Calculated properties

Na2ScSbSeS3 (Pm)
functional: HSE06
remark: doubtful: it includes the strain energy of another functional's geometry
energy relative to the composition-weighted average of Na2ScSbSe4 and Na2ScSbS4 in their P2/m forms: 7.083 meV/atom